With r2SCAN with HSE06 band edges + a hydrogenic model with r2SCAN's band mass, we obtain for C on As's site in zinc-blende AlAs (F-43m) (remark: this method missed its lab check) a charge-state transition level (-/0) referenced to the VBM of 0.10 eV and a charge-state transition level (-/0) under the CBM of 1.99 eV.
Calculations on B on C's site next to a vacancy of C in 4H-SiC (P63mc) (in its lowest form at each charge) with HSE (remark: not checked against measurements) yield a charge-state transition level (-/0) referenced to the VBM of 2.01 eV, a shift per unit pressure of the (0/-1) defect level measured from the valence band edge, ET − EV of -4 meV/GPa and a rate of change with pressure of EC − ET for the (0/-1) level of 7 meV/GPa.
Calculations on ruthenium at an interstitial site (Ru(i)) in Al7InN8 (Cm) (atomically ordered alloy) with r2SCAN with HSE06 band edges (remark: a lower state may be missing; less sure for a partly filled d or f shell; an unsure finite-size correction; the host's gap may be too narrow; not converged with the cell's size) yield a charge-state transition level (2+/3+) referenced to the VBM of 0.67 eV, a charge-state transition level (2+/3+) under the CBM of 3.86 eV, a charge-state transition level (+/2+) referenced to the VBM of 3.30 eV and a charge-state transition level (+/2+) under the CBM of 1.23 eV.
With HSE, we obtain for GaTe (monolayer, freestanding) with CH in place of one tellurium atom (remark: such values missed their lab check) a charge-state transition level (-/0) referenced to the VBM of 0.49 eV, a charge-state transition level (-/0) under the CBM of 1.69 eV and a defect level ε(0/-1) with respect to the vacuum level of -5.24 eV.